PET-OMAD-S (machine-learned potential) predicts that Nb1 Ru6 Ta1 [P4/mmm, tetragonal] has an elastic constant C44 of 161.6 GPa, a Poisson's ratio (Voigt–Reuss–Hill average) of 0.310, a polycrystalline P-wave velocity of 5.875 km s⁻¹, a shear sound speed (polycrystalline) of 3.083 km s⁻¹ and a Debye characteristic temperature from elastic data of 423.2 K.